Simulation summary

| Compound | Symmetry | Case | Theory | Remark | E$_{vac}$ − E$_{CBM}$ [eV] |
|---|---|---|---|---|---|
| CaCu$_2$GeS$_4$(1 0 0) surface | I-42m | thickness t = 14.5 Å | r2SCAN+rVV10 | - | 3.7 |
| HfSn$_2$S$_3$Se$_3$ | - | lead at the tin position (Pb$_\text{Sn}$) (next to 4 S and 2 Se) in a sheet, doped with 10% lead | r2SCAN+rVV10 | - | 5.8 |
| lithium oxide (Li$_2$O) | P4$_2$/mnm | (0 0 1) surface plane, thickness t = 13.8 Å | HSE06 | - | 1.4 |
| perovskite InCrO$_3$(1 0 0) surface | - | thickness t = 5.4 Å | HISS | not the ground state | 4.2 |
| Fr$_2$SnI$_4$(1 0 0) surface | I4/mmm | thickness t = 12.3 Å | HSE06 | - | 3.2 |
| Tl2ZrBr6 | - | (001) film, about 12 Å thick (on the ordered crystal's own axes), with Cl for the outermost Br | LDA | - | 4.2 |
| ZrPt$_4$S$_5$Se$_5$ | Cm | free-standing 2D crystal, layer number N = 1 | HISS+SOC | doubtful | 4.6 |
| AlBAs$_2$(1 0 0) surface | P-4m2 | thickness t = 16.4 Å | r2SCAN+D3(BJ)-ATM | - | 4.5 |
| La$_5$PAs$_4$(0 1 0) surface | Immm | thickness t = 6.1 Å | HISS | doubtful: this k-mesh is coarse for a metal | 3.4 |
| ScInAl$_2$N$_4$(11-20) surface | P3m1 | thickness t = 8.3 Å | revTPSS | - | 3.1 |
| CaBi$_2$O$_4$ | R-3m | free-standing 2D crystal, layer number N = 1 | sX-LDA | - | 1.6 |
| Cd$_4$HgS$_2$Se$_3$(11-20) surface | R3m | thickness t = 6.4 Å | TASK | - | 3.5 |
| SrCaO$_2$(1 1 0) surface | P4/mmm | thickness t = 12.4 Å | LDA | - | 0.4 |
| Cu$_2$AlBSe$_4$(1 0 0) surface | I-4 | thickness t = 5.4 Å | r2SCAN | doubtful: the cells may differ in a second way, such as a distortion that only some of them made, so their differences needn't come from the stated change | 4.7 |
| YScCS(11-20) surface | P6$_3$mc | thickness t = 7.1 Å | HSE06 | - | 2.4 |
| thallium chloride (TlCl) | Fm-3m | (1 1 0) surface plane, thickness t = 11.2 Å | sX-LDA | - | 3.3 |